Calculations on NaKF2 (space group R-3m, #166) with PBEsol yield a static permittivity of 6.